Simulation summary

formula	space group	functional	average volume per atom [A^3/atom]
ZrPtS2Se2	P3m1	PBE+D3(BJ)	21.9